SnIr2MnSc2 [P-3m1] | GGA-PBEsol | cell volume per atom: 17 A^3/atom
Ga2CdGeAs4 [I-42m] | r²SCAN | crystal density: 5.405 g/cm^3 | mean nearest-neighbour (NN) spacing: 2.468 angstrom | a-axis length: 5.809 angstrom | unit-cell edge length c: 11.37 angstrom | average Ge-site bond length (4 nearest neighbors): 2.437 angstrom
MoZnO4 [P2/c], -3% biaxial strain in the (100) plane | PET-OMat-S (machine-learned potential) | strain energy E_s: 14.62 meV/atom | mean in-plane normal stress in the tension-positive convention: -7.098 GPa
CrNi5 [Cmmm] | SOGGA | ΔE_f: 0.0 eV/atom